DFT results

optB86b-vdW gives HfGeSi2O8 (#6) a conduction-band effective mass of 0.60 mₑ.
SevenNet-l3i5 (machine-learned potential) predicts that SnFe6LiGe3 (#160) has a formation enthalpy of -0.16 eV atom⁻¹.
rVV10 predicts that MoNBr (P-6m2) has a calculated bandgap energy of 0.00 eV.
HSE06@PBE predicts that clinoenstatite (magnesium metasilicate) (#14) has a calculated bandgap energy of 6.50 eV. In experiments on MgSiO3 (enstatite, Pbca), the band gap is 8.8 eV (300 K, normal-incidence specular reflectance).